crystal & space group & system & functional & result \\
\hline
Al$_{2}$Ga$_{2}$Yb & I4/mmm & - & r²SCAN+SOC & DOS near E$_{F}$ (about ±0.4 eV) 1.666 states/eV per atom \\
Ir8Cu & I4/mmm & (110) surface, 11.4 Å film & r²SCAN+SOC & E$_{vac}$ − E$_{F}$ 5.60 eV \\